Calculated properties

RuSi (space group Pm-3m, no. 221), free-standing [110] nanowire (d = 0.55 nm), 8-atom Ru4Si4 repeat unit; r²SCAN (remark: magnetic here, unlike the bulk, perhaps spuriously); mean bond-length relaxation (d_relaxed − d_ideal)/d_ideal from the ideal cut -2.5 %; greatest width of the nanowire between atomic centres 4.3 Å
CNH2(ads) on Rh(111); optB88-vdW//rev-vdW-DF2 (remark: the same calculation in rev-vdW-DF2 missed its lab check); energy of formation from CH4(g), NH3(g) and H2(g) 0.64 eV